Computed values

Crystal; Symmetry; System; Theory; Remark; Result
W4Sn3S11; P-3, No. 147; -; r²SCAN+rVV10; -; bulk modulus 36 GPa
ErTlSe2; R-3m, No. 166; -; DFT-HSE06; 4f levels left out; "calculated least direct gap 2.54 eV; calculated band gap with spin-orbit coupling 1.50 eV"
half-Heusler SnIrNb; -; -; DFT-r2SCAN; -; volume 19.9 Å³/atom
AlCaLiSb2; P3m1, No. 156; temperature: 300, grain: 50; DFT-r2SCAN; -; "lattice thermal conductivity along c at 300 K by the Boltzmann equation in r2SCAN 4.10 W/(m K); share of the lattice thermal conductivity in r2SCAN at 300 K that is left in grains of 50 nm 52 %"
Sn3Ge; Pmn21; -; DFT-r2SCAN; -; net moment 0.00 μB/atom
MgZn2N2; Ibca; -; DFT-r2SCAN; -; net moment 0.00 μB/atom
ScBr3; R-3; (0001) surface; r²SCAN+rVV10; -; surface energy 0.10 J/m2
ordered NiTa0.25Nb0.75SbO6; P2, No. 3; -; Meep, on r²SCAN+U with the gap of HSE06; -; "wire grid's extinction ratio at 193 nm 46.0 dB; wire grid's transmittance at 193 nm 28 %"
LuInO3; R-3; -; DFT-r2SCAN; -; energy of formation -2.81 eV/atom
PtSrGe; P213, No. 198; -; DFT-r2SCAN; -; "shear modulus 22 GPa; Young's modulus 61 GPa"
RuMoP2(10-10) surface; P63/mmc, No. 194; -; DFT-r2SCAN; -; work function 4.93 eV
ottemannite Sn2S3(001) surface; Pnma, No. 62; -; r²SCAN+rVV10; -; surface energy 0.22 J/m2
AgCu3Pd2O6; Pmna; -; DFT-HSE06; -; calculated least direct gap 1.70 eV
Rb6O; Cmmm; -; optB86b-vdW; -; "density 2.07 g/cm³; energy above competing phases 28 meV/atom; states at Fermi level 0.59 per eV per atom"
GaCuCl4; P-42c, No. 112; temperature: 300, bands: hse06, carriers: electrons, doping: 19; r²SCAN's bands fitted to HSE06's (with spin-orbit coupling); -; band gap of the bands used, in HSE06 with spin-orbit coupling 3.78 eV
TlPF6; Pa-3, No. 205; -; DFT-HSE06; -; calculated band gap 7.55 eV
trigonal Mo2HfO8; P-31c, No. 163; scheme: MBD-FI, parts: layers; HSE06 without dispersion (on r²SCAN+rVV10's structures); -; exfoliation energy in HSE06 without a dispersion term 3.9 meV/Å²
2H AlCu3 martensite; -; -; DFT-r2SCAN; -; "spin polarisation of the current, negative for the minority spin 0.00 %; lowest plasma frequency of any direction 7.36 eV; highest plasma frequency of any direction 8.94 eV; resistivity times mean free path 7.9 10⁻¹⁶ Ω m²; resistivity times mean free path, along the best axis 6.8 10⁻¹⁶ Ω m²; resistivity times mean free path, along the worst axis 9.2 10⁻¹⁶ Ω m²"
InTlCa2; Fm-3m, No. 225; -; DFT-r2SCAN; -; energy of formation -0.55 eV/atom
Sn2Dy2O7; Fd-3m, No. 227; -; DFT-r2SCAN; -; "density 8.00 g/cm³; energy above competing phases -71 meV/atom"
LiAlGeSi6As2; P3m1; -; DFT-HSE06; -; calculated least direct gap 0.38 eV
Bi2NbRb7Sb2; P21, No. 4; -; DFT-HSE06; -; calculated least direct gap 1.37 eV
Ga3OCl5; P-1, No. 2; -; r²SCAN+rVV10; -; "density 2.99 g/cm³; energy above competing phases 34 meV/atom; cohesive energy 3.46 eV/atom"
ZnCu2SiTeS3; Cm, No. 8; -; DFT-r2SCAN; -; "lattice thermal conductivity along a at 300 K by the Boltzmann equation in r2SCAN 6.48 W/(m K); lattice thermal conductivity along b at 300 K by the Boltzmann equation in r2SCAN 5.11 W/(m K); lattice thermal conductivity along c at 300 K by the Boltzmann equation in r2SCAN 5.87 W/(m K); free path beyond which half of the heat is carried at 300 K by the Boltzmann equation in r2SCAN 137.7 nm; mean lattice thermal conductivity with one isotope of each element at 300 K by the Boltzmann equation in r2SCAN 5.74 W/(m K); share of the heat-carrying phonons' scattering that is by four-phonon collisions at 300 K by the Boltzmann equation in r2SCAN 12.6 %"
BaSiN2; Cmce, No. 64; -; DFT-r2SCAN; -; energy of formation -1.37 eV/atom
PdMnTe; Pnma, No. 62; -; DFT-r2SCAN; -; "largest atomic moment 4.23 μB; magnetisation 0.00 T; size of the spin polarisation at Fermi level 0.00 %; lead of parallel spins over the best other order -94.4 meV per magnetic atom"
MoNb2Zr3C6; R3m, No. 160; -; linear response in r²SCAN; -; electron-phonon coupling λ 0.66
Bi8Cu3LiTe2; R3m, No. 160; -; r²SCAN+rVV10; -; volume 28.8 Å³/atom
ScZnCsS3; Cmcm, No. 63; -; DFT-PBEsol; with a line 88% as strong at 216 cm⁻¹; strongest infrared line 196 cm⁻¹
LiBTe2; I-42d, No. 122; temperature: 300, mass of: Li, mass: 1.0; Boltzmann equation in r²SCAN+rVV10, with Li's mass set to 1; -; "mean lattice thermal conductivity at 300 K by the Boltzmann equation in r2SCAN, with one element's mass changed 7.79 W/(m K); lattice thermal conductivity in its best direction at 300 K by the Boltzmann equation in r2SCAN, with one element's mass changed 8.64 W/(m K); lattice thermal conductivity in its worst direction at 300 K by the Boltzmann equation in r2SCAN, with one element's mass changed 7.36 W/(m K); ratio of the best direction's lattice thermal conductivity to the worst's at 300 K by the Boltzmann equation in r2SCAN, with one element's mass changed 1.17; mean lattice thermal conductivity with one isotope of each element at 300 K by the Boltzmann equation in r2SCAN, with one element's mass changed 8.14 W/(m K); mean width of the phonons, as a share of their frequency, at 300 K by the Boltzmann equation in r2SCAN, with one element's mass changed 0.94 %"
TbTlTe2; R-3m, No. 166; -; PBEsol, with the gap widened to HSE06's; 4f levels left out; "electronic permittivity with the gap widened to HSE06's 9.3; static permittivity with the gap widened to HSE06's 23.7"
Sc2C3(100) surface; I-43d, No. 220; -; DFT-r2SCAN; perhaps lowered by a distortion; surface energy 1.27 J/m2